Task: estimate the r²SCAN result for Al2CuAgO4 [P-6m2].
Answer: heat of formation -2.3 eV/atom